Calculated properties

| Crystal | Case | Functional | Remark | Unrelaxed binding energy of Hf (cost of removal as a neutral atom, all atoms fixed) [eV] |
|---|---|---|---|---|
| hydroxylated m-HfO$_{2}$ (001) bearing 7.6 bridge-bonded OH groups per nm² | recoil ejection of Hf from the surface, Hf knocked outward at 0° to the surface normal, starting 1.70 Å below the highest atom, 6 Hf-O bonds to the substrate, 1.06 nm² supercell at 0 K | r2SCAN | not checked against measurements | 24.68 |